Crystal	Symmetry	Theory	Result
Bi2MnSe4	C2/m	r2SCAN+rVV10	G-modulus 17 GPa; E-modulus 45 GPa
Mg9NiAg6	Pm-3m	DFT (r2SCAN)	ΔE_f -0.16 eV/atom
ordered inverse spinel Mg2TiO4	-	r2SCAN+U	net magnetization 0.00 Bohr magnetons per atom
Ca6Nb21C26	Fm-3m	DFT (r2SCAN)	G-modulus 171 GPa; E-modulus 414 GPa